MACE-MPA-0 (machine-learned potential) gives a Zr substitutional on Ti (ZrTi) in Ti2HfCN2 (P-3m1, no. 164) (site fraction 1/8) a substitution energy of 0.34 eV.
PET-MAD-S 1.6 (machine-learned potential) gives a Sb substitutional on Sn (SbSn) in ordered Si0.5Ge0.25Sn0.25 (P-6m2, no. 187) (site fraction 1/8) a substitution energy of 0.27 eV.
SevenNet-l3i5 (machine-learned potential) predicts that Zn substituting for Cu in Au3Cu (Pm-3m) (1 in 8) has a substitution energy of -0.64 eV.
DFT-r2SCAN gives an Al substitutional on Cd (AlCd) in HCdOCl (P63mc, no. 186) (site fraction 1/8) (remark: doubtful: it includes the strain energy of another functional's geometry) a substitution energy of -1.28 eV.